1. Al9BaRu2 (P6/mmm, No. 191), migration of the Al interstitial, path: the easiest that leads in all three directions: r2SCAN on a learned potential's paths 3D migration barrier 1.10 eV
2. (10-11)-oriented BiSbSc2 surface (P63/mmc, No. 194), Sc termination above Sb: r2SCAN+rVV10 work function φ 3.0 eV